Computed values

Sr₄AgAu₂ (Cm, No. 8); r²SCAN; worst-axis ρ_0λ 38.5 ×10⁻¹⁶ Ω m²
GdCuSi (P6₃/mmc, No. 194); r²SCAN; worst-axis ρ_0λ 32.9 ×10⁻¹⁶ Ω m²; current spin polarisation P 35 %
PdAu₃Sn₄ (P2/c, No. 13); r²SCAN; worst-axis ρ_0λ 15.0 ×10⁻¹⁶ Ω m²
ZrPd₁₄In (P4/mmm, No. 123); r²SCAN; worst-axis ρ_0λ 14.1 ×10⁻¹⁶ Ω m²
La₂IrZn (P2₁/m, No. 11); r²SCAN; worst-axis ρ_0λ 19.9 ×10⁻¹⁶ Ω m²
Ca₃Cu₂Zn₇ (R3̄m, No. 166); r²SCAN; worst-axis ρ_0λ 14.1 ×10⁻¹⁶ Ω m²
Hf₆IrSe₂ (P6̄2m, No. 189); r²SCAN; worst-axis ρ_0λ 62.8 ×10⁻¹⁶ Ω m²
Y2GeS (I41/amd); r²SCAN; worst-axis ρ_0λ 71.9 ×10⁻¹⁶ Ω m²
TbCuSi (P6₃/mmc, No. 194); r²SCAN; worst-axis ρ_0λ 49.6 ×10⁻¹⁶ Ω m²
La₃RhBi (Cmcm, No. 63); r2SCAN+rVV10; worst-axis ρ_0λ 30.3 ×10⁻¹⁶ Ω m²; current spin polarisation P -6 %
WMn2 (P63/mmc); r²SCAN; worst-axis ρ_0λ 25.5 ×10⁻¹⁶ Ω m²
WCrRh₆ (P6̄m2, No. 187); r²SCAN; worst-axis ρ_0λ 12.4 ×10⁻¹⁶ Ω m²
RhAuAl₂ (Amm2, No. 38); r²SCAN; worst-axis ρ_0λ 15.4 ×10⁻¹⁶ Ω m²
CaPt₃Si (I4mm, No. 107); r²SCAN; worst-axis ρ_0λ 35.9 ×10⁻¹⁶ Ω m²
VMnRu (I4mm); r²SCAN; worst-axis ρ_0λ 26.2 ×10⁻¹⁶ Ω m²
Ca2Pt2Si (C2/c); r²SCAN; worst-axis ρ_0λ 47.3 ×10⁻¹⁶ Ω m²
EuRuGe (P4/nmm, No. 129); r²SCAN; worst-axis ρ_0λ 41.7 ×10⁻¹⁶ Ω m²; current spin polarisation P 76 %
Mg7Zr2 (P-31m); r²SCAN; worst-axis ρ_0λ 31.8 ×10⁻¹⁶ Ω m²; current spin polarisation P -17 %
Ca₆MgAl₂ (Immm, No. 71); r²SCAN; worst-axis ρ_0λ 34.3 ×10⁻¹⁶ Ω m²; current spin polarisation P 29 %
Cu₆ZnGa₂ (C2/m, No. 12); r²SCAN; worst-axis ρ_0λ 10.4 ×10⁻¹⁶ Ω m²
TmIrSn (P6̄2m, No. 189); r²SCAN; worst-axis ρ_0λ 25.4 ×10⁻¹⁶ Ω m²
Nb₂AuB₂ (Cmmm, No. 65); r²SCAN; worst-axis ρ_0λ 24.5 ×10⁻¹⁶ Ω m²
ScHf5Zn6 (Immm); r²SCAN; worst-axis ρ_0λ 26.2 ×10⁻¹⁶ Ω m²
MgPt₂In₃ (Pmc2₁, No. 26); r²SCAN; worst-axis ρ_0λ 36.1 ×10⁻¹⁶ Ω m²
Mg8In3 (C2/m); r²SCAN; worst-axis ρ_0λ 12.4 ×10⁻¹⁶ Ω m²
Pd2RhTe2 (Ibam); r²SCAN; worst-axis ρ_0λ 24.5 ×10⁻¹⁶ Ω m²
La₂SnSi₂ (P4/mbm, No. 127); r²SCAN; worst-axis ρ_0λ 28.7 ×10⁻¹⁶ Ω m²
Li₂MnTiSe₄ (P2/m, No. 10); r²SCAN; worst-axis ρ_0λ 178 ×10⁻¹⁶ Ω m²; current spin polarisation P 100 %
Zr₆CoIn₂ (P6̄2m, No. 189); r²SCAN; worst-axis ρ_0λ 40.6 ×10⁻¹⁶ Ω m²; current spin polarisation P 31 %
Sc4SnTe3 (I4/mmm); r2SCAN+rVV10; worst-axis ρ_0λ 21.8 ×10⁻¹⁶ Ω m²
V₃C₂ (P2₁/m, No. 11); r²SCAN; worst-axis ρ_0λ 16.1 ×10⁻¹⁶ Ω m²
AgMnTe₄ (C2/m, No. 12); r2SCAN+rVV10; worst-axis ρ_0λ 42.4 ×10⁻¹⁶ Ω m²; current spin polarisation P 42 %